## BiIn3PAs3 (Amm2)
r2SCAN results
electronic DOS in a window of about ±0.2 eV centered on the Fermi energy: 0.171 states/eV per atom

## Sr₂AgO₄ (I4/mmm), +1.5% uniaxial deformation along [100]
revPBE results
remark: doubtful
electronic DOS in a window of about ±0.2 eV centered on the Fermi energy: 0.158 states/eV per atom

## Ti₃Sn (Pm3̄m)
WC results
electronic DOS in a window of about ±0.2 eV centered on the Fermi energy: 1.371 states/eV per atom
Hill-averaged shear modulus GH: 34.75 GPa
aggregate Young's modulus Y (VRH): 95.32 GPa
elastic stiffness constant C11: 132.0 GPa
elastic stiffness constant C12: 119.4 GPa
elastic stiffness constant C44: 87.83 GPa

## Cu, (001) in-plane biaxial strain of -1%
r2SCAN results
remark: doubtful: the differences between the cells may be largely numerical noise or rounding
electronic DOS in a window of about ±0.2 eV centered on the Fermi energy: 0.280 states/eV per atom